At the r2SCAN level, La2ScSi2 (space group Immm, #71) shows a volume per atom of 25.8 Å3/atom. According to r²SCAN+U+rVV10, Rb3CaMn2Br9 (space group P-3m1, #164) has a volume per atom of 31.9 Å3/atom. At the r2SCAN level, FeRhF (space group P2/m, #10) shows a volume per atom of 12.3 Å3/atom. At the r2SCAN level, Hf2BiAs (space group R3m, #160) shows a volume per atom of 22.4 Å3/atom.